r²SCAN run on CrTiCN [P4/mmm], -3% uniaxial strain along [100], other dimensions held (remark: not the ground state) finished: electronic density of states near the Fermi level (within about 0.2 eV) = 0.243 states/eV per atom, average Fermi velocity = 3.699 10⁵ m/s, spin polarization ratio near the Fermi energy = 52.17 %, largest on-site spin moment = 2.240 Bohr magnetons
SCAN run on AlGaAu [F4̄3m], +3% biaxial strain in the (001) plane finished: electronic density of states near the Fermi level (within about 0.2 eV) = 0.282 states/eV per atom, average Fermi velocity = 11.33 10⁵ m/s
GGA-PBEsol run on CoRuSi₄ [R3̄m] finished: electronic density of states near the Fermi level (within about 0.2 eV) = 0.343 states/eV per atom
GGA-PBEsol run on AgLaSb₂ [P4/nmm] (remark: doubtful) finished: electronic density of states near the Fermi level (within about 0.2 eV) = 0.264 states/eV per atom
LAK run on niobium metal (Nb) [Im3̄m] finished: electronic density of states near the Fermi level (within about 0.2 eV) = 1.495 states/eV per atom, average Fermi velocity = 5.573 10⁵ m/s
GGA-PBE run on body-centered cubic strontium, +1.6% biaxial strain in the (001) plane finished: electronic density of states near the Fermi level (within about 0.2 eV) = 1.164 states/eV per atom
MS2 run on AlTa₂C MAX phase finished: electronic density of states near the Fermi level (within about 0.2 eV) = 0.334 states/eV per atom
optB88-vdW run on Ni₅Mn₂ [Immm] finished: electronic density of states near the Fermi level (within about 0.2 eV) = 1.098 states/eV per atom, spin polarization ratio near the Fermi energy = -44.27 %, largest on-site spin moment = 3.341 Bohr magnetons
WC run on HfPdAl [F-43m] finished: electronic density of states near the Fermi level (within about 0.2 eV) = 1.791 states/eV per atom, average Fermi velocity = 1.508 10⁵ m/s
WC run on Ga₄Cr [Immm] (remark: not the ground state) finished: electronic density of states near the Fermi level (within about 0.2 eV) = 0.477 states/eV per atom, spin polarization ratio near the Fermi energy = 2.98 %, largest on-site spin moment = 3.526 Bohr magnetons
r²SCAN+D3(BJ) run on Hg [P6/mmm], -1.6% uniaxial strain along [0001] (remark: doubtful) finished: electronic density of states near the Fermi level (within about 0.2 eV) = 0.147 states/eV per atom
GGA-PBEsol run on AlScCO [R3m], at 20 GPa (remark: doubtful) finished: electronic density of states near the Fermi level (within about 0.2 eV) = 0.094 states/eV per atom
r²SCAN run on Co₆TiAgC₂ [P4/mmm], on the lattice of MgTiCo6C2 finished: electronic density of states near the Fermi level (within about 0.2 eV) = 0.524 states/eV per atom, spin polarization ratio near the Fermi energy = -16.75 %, largest on-site spin moment = 1.538 Bohr magnetons
GGA-PBEsol run on CuBa₂TeSe₆ [I4/m] finished: electronic density of states near the Fermi level (within about 0.2 eV) = 0.241 states/eV per atom, Hill-averaged shear modulus GH = 13.92 GPa, isotropic Young's modulus in the Voigt–Reuss–Hill (VRH) scheme = 37.87 GPa, elastic modulus C11 = 92.32 GPa, elastic modulus C12 = 68.24 GPa, elastic modulus C13 = 14.68 GPa
r²SCAN run on SnSi₄C₃Ge₂ [R3m] finished: electronic density of states near the Fermi level (within about 0.2 eV) = 0.108 states/eV per atom
rVV10 run on GaBSb2 [P-6m2] (remark: doubtful) finished: electronic density of states near the Fermi level (within about 0.2 eV) = 0.235 states/eV per atom